Calculated properties

When an anatase TiO2 supercell of 16 formula units with 1 Mg and 1 W substituting for Ti (lowest arrangement found, stress-free, space group Pmm2) is calculated with r2SCAN+rVV10 (remark: not checked against measurements), the shortest lattice constant is 3.784 Å, the middle lattice constant is 3.788 Å, the longest lattice constant is 9.555 Å, the volume per formula unit is 34.24 Å³ and the largest displacement from an ideal site is 0.12 Å.